Simulation summary

Calculations on an O atom (bonded to 2 Ga and 1 Zn; to 3 Ga without the defect; 2.69 Å from the defect) at interstitial H (charge -1; as H on metal; nearest metals Ga at 1.6 Å, Ga at 2.7 Å, Ga at 3.2 Å, Ga at 3.2 Å and Zn at 3.4 Å) in amorphous Ga-Zn-O with Ga:Zn = 5:1 with HSE06 on r2SCAN geometries (remark: such values missed their lab check; a learned potential made the glass; usually not the lowest form at this charge; includes a lasting rearrangement of the glass) yield a quadrupole coupling C_Q of ¹⁷O of 4.57 MHz.

With r2SCAN, we obtain for an O atom (bonded to 1 In and 3 Ga at 1.92 to 2.43 Å) in amorphous In-Ga-Zn oxide (In:Ga:Zn = 2:3:1) (defect-free, quenched sample 6) (remark: such values missed their lab check; a learned potential made the glass) a quadrupole coupling C_Q of ¹⁷O of 2.68 MHz and a field-gradient asymmetry η of 0.38.

Calculations on an O atom (bonded to 3 In and 1 Zn at 1.94 to 2.35 Å) (the higher in coupling of 2 such) in amorphous In-Zn-O with In:Zn = 2:1 (defect-free quenched configuration #3) with HSE06 on r2SCAN geometries (remark: such values missed their lab check; a learned potential made the glass) yield a quadrupole coupling C_Q of ¹⁷O of 2.10 MHz.

Calculations on an O atom (bonded to 3 In at 2.10 to 2.23 Å) in amorphous mixed oxide of indium, gallium and zinc in the atomic proportions 2:1:3 (defect-free quenched configuration #3) with r2SCAN (remark: such values missed their lab check; a learned potential made the glass) yield a quadrupole coupling C_Q of ¹⁷O of 2.31 MHz and a field-gradient asymmetry η of 0.70.

With r2SCAN, we obtain for an O atom (bonded to 1 In and 2 Ga at 1.85 to 2.14 Å) in amorphous mixed oxide of indium, gallium and zinc in the atomic proportions 1:4:1 (defect-free quenched configuration #5) (remark: such values missed their lab check; a learned potential made the glass) a quadrupole coupling C_Q of ¹⁷O of 5.72 MHz and a field-gradient asymmetry η of 0.81.

With HSE06 on r2SCAN geometries, we obtain for an O atom (bonded to 2 In and 1 Ga at 1.81 to 2.17 Å) in amorphous In-Ga-O with In:Ga = 1:1 (defect-free quenched configuration #5) (remark: such values missed their lab check; a learned potential made the glass) a quadrupole coupling C_Q of ¹⁷O of 5.31 MHz.

Calculations on an O atom (bonded to 1 In and 3 Zn; 2.99 Å from the defect) at an O vacancy (charge 0; the missing O was bonded to 2 In and 1 Zn; nearest metals In at 1.6 Å, Zn at 1.6 Å, In at 2.1 Å, Zn at 2.9 Å and Zn at 3.2 Å) in amorphous In-Zn-O with In:Zn = 1:2 with HSE06 on r2SCAN geometries (remark: such values missed their lab check; a learned potential made the glass; the sign means little, as η is near 1) yield a quadrupole coupling C_Q of ¹⁷O of -1.37 MHz.

Calculations on an O atom (bonded to 2 In, 1 Ga and 1 Zn at 1.91 to 2.24 Å) in amorphous mixed oxide of indium, gallium and zinc in the atomic proportions 3:2:1 (defect-free quenched configuration #4) with HSE06 on r2SCAN geometries (remark: such values missed their lab check; a learned potential made the glass) yield a quadrupole coupling C_Q of ¹⁷O of 3.42 MHz.

With r2SCAN, we obtain for an O atom (bonded to 1 In and 2 Ga; 3.00 Å from the defect) at interstitial H (charge -1; as a hydroxyl; nearest metals Ga at 2.5 Å, In at 2.7 Å, Ga at 2.8 Å, Ga at 3.0 Å and In at 3.1 Å) in amorphous In-Ga-O with In:Ga = 1:2 (remark: such values missed their lab check; a learned potential made the glass; metals trap two of the electrons, and in HSE06 such forms are almost never as stable as charge +1) a quadrupole coupling C_Q of ¹⁷O of 5.26 MHz and a field-gradient asymmetry η of 0.44.

With HSE06 on r2SCAN geometries, we obtain for an O atom (bonded to 4 Zn; 2.67 Å from the defect) at interstitial H (charge -1; as H on metal; nearest metals Zn at 1.7 Å, Zn at 1.7 Å, Zn at 1.7 Å, Zn at 3.3 Å and Zn at 3.4 Å) in amorphous In-Zn oxide (In:Zn = 1:5) (remark: such values missed their lab check; a learned potential made the glass; usually not the lowest form at this charge; the sign means little, as η is near 1) a quadrupole coupling C_Q of ¹⁷O of -2.99 MHz.

With LAK on r2SCAN geometries, we obtain for an O atom (bonded to 2 Ga and 1 Zn; 1.53 Å from the defect) at interstitial H (charge +1; as a hydroxyl; nearest metals Zn at 2.3 Å, Ga at 2.3 Å, Zn at 2.4 Å, Ga at 2.6 Å and Ga at 2.6 Å) in amorphous Ga-Zn oxide (Ga:Zn = 1:1) (remark: such values missed their lab check; a learned potential made the glass) a quadrupole coupling C_Q of ¹⁷O of 3.32 MHz.

With HSE06 on r2SCAN geometries, we obtain for an O atom (bonded to 3 Ga; 3.33 Å from the defect) at interstitial H (charge +1; as a hydroxyl; nearest metals Ga at 2.4 Å, Zn at 2.5 Å, Ga at 2.6 Å, Ga at 3.0 Å and Ga at 3.1 Å) in amorphous Ga-Zn-O with Ga:Zn = 2:1 (remark: such values missed their lab check; a learned potential made the glass) a quadrupole coupling C_Q of ¹⁷O of 6.22 MHz.

Calculations on an O atom (bonded to 4 Zn; 3.13 Å from the defect) at interstitial H (charge -1; as a hydroxyl; nearest metals Zn at 2.4 Å, Zn at 2.6 Å, Zn at 2.6 Å, Zn at 2.6 Å and Zn at 2.7 Å) in amorphous Ga-Zn oxide (Ga:Zn = 1:2) with r2SCAN (remark: such values missed their lab check; a learned potential made the glass; metals trap two of the electrons, and in HSE06 such forms are almost never as stable as charge +1; includes a lasting rearrangement of the glass) yield a quadrupole coupling C_Q of ¹⁷O of 1.55 MHz and a field-gradient asymmetry η of 0.75.

Calculations on an O atom (bonded to 4 In at 2.08 to 2.36 Å) in glassy In2O3 (defect-free quenched configuration #5) with HSE06 on r2SCAN geometries (remark: such values missed their lab check; a learned potential made the glass) yield a quadrupole coupling C_Q of ¹⁷O of -3.59 MHz.

With r2SCAN, we obtain for an O atom (bonded to 2 Ga and 1 Zn; 3.36 Å from the defect) at an O vacancy (charge 0; the missing O was bonded to 1 Ga and 3 Zn; nearest metals Zn at 1.6 Å, Ga at 1.6 Å, Zn at 2.4 Å, Zn at 2.4 Å and Ga at 3.2 Å) in amorphous Ga-Zn oxide (Ga:Zn = 1:5) (remark: such values missed their lab check; a learned potential made the glass) a quadrupole coupling C_Q of ¹⁷O of 4.71 MHz and a field-gradient asymmetry η of 0.44.

With r2SCAN, we obtain for an O atom (bonded to 2 In and 2 Zn; 3.80 Å from the defect) at an O vacancy holding one H (charge -1; as H on metal; the missing O was bonded to 3 In and 1 Zn; nearest metals In at 2.1 Å, Zn at 2.3 Å, In at 2.4 Å, In at 2.4 Å and In at 3.1 Å) in amorphous mixed oxide of indium, gallium and zinc in the atomic proportions 1:3:6 (remark: such values missed their lab check; a learned potential made the glass; it may ionize in a larger cell; metals trap two of the electrons, and in HSE06 such forms are almost never as stable as charge +1) a quadrupole coupling C_Q of ¹⁷O of -1.48 MHz and a field-gradient asymmetry η of 0.73.

With HSE06 on r2SCAN geometries, we obtain for an O atom (bonded to 1 In, 1 Ga and 1 Zn; 3.87 Å from the defect) at interstitial H (charge -1; as a hydroxyl; nearest metals Zn at 2.3 Å, Zn at 2.4 Å, In at 3.0 Å, Ga at 3.0 Å and In at 3.0 Å) in a-InGaZnO4 cooled at a rate of 270 × 10¹² K/s (remark: such values missed their lab check; a learned potential made the glass; metals trap two of the electrons, and in HSE06 such forms are almost never as stable as charge +1) a quadrupole coupling C_Q of ¹⁷O of 4.02 MHz.

With LAK on r2SCAN geometries, we obtain for an O atom (of a hydroxyl; neighbours Ga at 2.07 Å (which has 5 O), In at 2.12 Å (4 O); H at 0.979 Å; 0.98 Å from the defect) at interstitial H (charge +1; as a hydroxyl; nearest metals Ga at 2.5 Å, In at 2.6 Å, In at 2.7 Å, Ga at 2.9 Å and Zn at 3.0 Å) in amorphous In-Ga-Zn oxide (In:Ga:Zn = 1:1:2) (remark: such values missed their lab check; a learned potential made the glass; the sign means little, as η is near 1) a quadrupole coupling C_Q of ¹⁷O of -6.05 MHz and a field-gradient asymmetry η of 0.82.

With LAK on r2SCAN geometries, we obtain for an O atom (bonded to 2 In and 2 Ga; 3.04 Å from the defect) at interstitial H (charge -1; as a hydroxyl; nearest metals Ga at 2.4 Å, In at 2.5 Å, In at 2.6 Å, In at 2.6 Å and In at 2.9 Å) in amorphous In-Ga-O with In:Ga = 2:1 (remark: such values missed their lab check; a learned potential made the glass; it may ionize in a larger cell; metals trap two of the electrons, and in HSE06 such forms are almost never as stable as charge +1) a quadrupole coupling C_Q of ¹⁷O of 3.44 MHz.

With HSE06 on r2SCAN geometries, we obtain for an O atom (bonded to 4 In; 3.29 Å from the defect) at an O vacancy with one H 3.6 Å away (charge -1; as H on metal; the missing O was bonded to 3 In and 1 Zn; the metals nearest to the vacant site are In at 1.7 Å, In at 2.0 Å, In at 2.3 Å, In at 3.5 Å and In at 3.9 Å) in amorphous mixed oxide of indium, gallium and zinc in the atomic proportions 10:1:1 (remark: such values missed their lab check; a learned potential made the glass; it may ionize in a larger cell; metals trap two of the electrons, and in HSE06 such forms are almost never as stable as charge +1) a quadrupole coupling C_Q of ¹⁷O of -2.57 MHz.

Calculations on an O atom (bonded to 3 In and 1 Ga; to 2 In and 1 Ga without the defect; 2.31 Å from the defect) at an O vacancy (charge +2; the missing O was bonded to 2 In and 1 Ga; nearest metals Ga at 1.8 Å, In at 2.0 Å, In at 2.5 Å, In at 3.4 Å and Zn at 3.5 Å) in amorphous mixed oxide of indium, gallium and zinc in the atomic proportions 3:1:1 with r2SCAN (remark: such values missed their lab check; a learned potential made the glass; includes a lasting rearrangement of the glass) yield a quadrupole coupling C_Q of ¹⁷O of 1.90 MHz and a field-gradient asymmetry η of 0.38.

With r2SCAN, we obtain for an O atom (bonded to 4 Zn; 2.80 Å from the defect) at an O vacancy holding one H (charge -1; as H on metal; the missing O was bonded to 3 In and 1 Zn; nearest metals In at 1.6 Å, In at 2.0 Å, Zn at 2.3 Å, In at 2.7 Å and In at 3.6 Å) in amorphous In-Zn-O with In:Zn = 1:3 (remark: such values missed their lab check; a learned potential made the glass; it may ionize in a larger cell; metals trap two of the electrons, and in HSE06 such forms are almost never as stable as charge +1) a quadrupole coupling C_Q of ¹⁷O of 2.78 MHz and a field-gradient asymmetry η of 0.31.

Calculations on an O atom (bonded to 3 Ga; 3.85 Å from the defect) (the higher in coupling of 2 such) at an O vacancy (charge +2; the missing O was bonded to 3 Ga; nearest metals Ga at 1.7 Å, Ga at 2.1 Å, Ga at 2.8 Å, Ga at 3.1 Å and Ga at 3.6 Å) in glassy Ga2O3 with r2SCAN (remark: such values missed their lab check; a learned potential made the glass; includes a lasting rearrangement of the glass) yield a quadrupole coupling C_Q of ¹⁷O of 5.39 MHz and a field-gradient asymmetry η of 0.50.

With LAK on r2SCAN geometries, we obtain for an O atom (bonded to 2 In and 2 Zn; 3.32 Å from the defect) at an O vacancy (charge +2; the missing O was bonded to 4 In; nearest metals In at 1.7 Å, In at 2.5 Å, In at 2.7 Å, In at 2.7 Å and Zn at 3.5 Å) in amorphous In-Zn-O with In:Zn = 1:1 (remark: such values missed their lab check; a learned potential made the glass; the structure isn't a minimum in HSE06) a quadrupole coupling C_Q of ¹⁷O of -3.75 MHz.

Calculations on an O atom (bonded to 1 In, 1 Ga and 1 Zn; 2.98 Å from the defect) at an O vacancy (charge +2; the missing O was bonded to 2 In and 1 Ga; nearest metals In at 2.2 Å, Ga at 2.8 Å, In at 3.0 Å, Zn at 3.2 Å and Ga at 3.3 Å) in amorphous mixed oxide of indium, gallium and zinc in the atomic proportions 1:3:2 with HSE06 on r2SCAN geometries (remark: such values missed their lab check; a learned potential made the glass) yield a quadrupole coupling C_Q of ¹⁷O of 5.78 MHz.

Calculations on an O atom (neighbours Ga at 1.88 Å (which has 4 O), Ga at 1.96 Å (4 O), Zn at 2.15 Å (3 O), In at 2.16 Å (5 O); 2.33 Å from the defect) at an O vacancy (charge 0; the missing O was bonded to 2 In, 1 Ga and 1 Zn; nearest metals Zn at 1.7 Å, Ga at 2.0 Å, In at 2.4 Å, In at 2.6 Å and Ga at 3.2 Å) in amorphous mixed oxide of indium, gallium and zinc in the atomic proportions 4:1:1 with LAK on r2SCAN geometries (remark: such values missed their lab check; a learned potential made the glass) yield a quadrupole coupling C_Q of ¹⁷O of 2.46 MHz and a field-gradient asymmetry η of 0.35.

With LAK on r2SCAN geometries, we obtain for an O atom (bonded to 1 In and 2 Ga; 1.87 Å from the defect) at interstitial H (charge -1; as a hydroxyl; nearest metals Ga at 2.3 Å, Ga at 2.6 Å, In at 2.7 Å, Ga at 2.8 Å and Ga at 3.1 Å) in amorphous In-Ga oxide (In:Ga = 1:5) (remark: such values missed their lab check; a learned potential made the glass; metals trap two of the electrons, and in HSE06 such forms are almost never as stable as charge +1) a quadrupole coupling C_Q of ¹⁷O of 3.39 MHz.

Calculations on an O atom (bonded to 3 In and 1 Zn; 3.89 Å from the defect) at an O vacancy with one H 2.9 Å away (charge -1; as H on metal; the missing O was bonded to 2 In, 1 Ga and 1 Zn; the metals nearest to the vacant site are Ga at 1.6 Å, In at 1.9 Å, Zn at 2.3 Å, In at 2.3 Å and Zn at 3.0 Å) in amorphous In-Ga-Zn oxide (In:Ga:Zn = 2:1:1) with HSE06 on r2SCAN geometries (remark: such values missed their lab check; a learned potential made the glass; it may ionize in a larger cell; metals trap two of the electrons, and in HSE06 such forms are almost never as stable as charge +1) yield a quadrupole coupling C_Q of ¹⁷O of -1.61 MHz.

Calculations on an O atom (bonded to 2 In and 2 Zn; 2.22 Å from the defect) at an O vacancy (charge +2; the missing O was bonded to 3 In and 1 Zn; nearest metals Zn at 2.0 Å, In at 2.2 Å, In at 2.6 Å, Zn at 2.8 Å and In at 3.2 Å) in amorphous mixed oxide of indium, gallium and zinc in the atomic proportions 2:1:2 with HSE06 on r2SCAN geometries (remark: such values missed their lab check; a learned potential made the glass) yield a quadrupole coupling C_Q of ¹⁷O of -2.57 MHz.

With r2SCAN, we obtain for an O atom (bonded to 2 In and 1 Ga; 2.78 Å from the defect) at an O vacancy with one H 2.0 Å away (charge -1; as H on metal; the missing O was bonded to 3 In; the metals nearest to the vacant site are In at 1.7 Å, In at 1.7 Å, In at 2.2 Å, Ga at 3.6 Å and Ga at 3.6 Å) in amorphous mixed oxide of indium, gallium and zinc in the atomic proportions 3:1:2 (remark: such values missed their lab check; a learned potential made the glass; metals trap two of the electrons, and in HSE06 such forms are almost never as stable as charge +1) a quadrupole coupling C_Q of ¹⁷O of 4.58 MHz and a field-gradient asymmetry η of 0.51.

With LAK on r2SCAN geometries, we obtain for an O atom (bonded to 3 In; 2.93 Å from the defect) at an O vacancy (charge +2; the missing O was bonded to 3 In; nearest metals In at 2.4 Å, In at 2.6 Å, In at 2.8 Å, In at 2.8 Å and Ga at 2.9 Å) in amorphous In-Ga-O with In:Ga = 3:1 (remark: such values missed their lab check; a learned potential made the glass) a quadrupole coupling C_Q of ¹⁷O of 4.78 MHz.